First-principles data

When NaCd2AlSe4 [I-42m] is calculated with HSE06, the calculated band gap is 2.36 eV.
When YNiO₃ [P6₃cm, no. 185] is calculated with HSE06, the calculated band gap is 0.44 eV.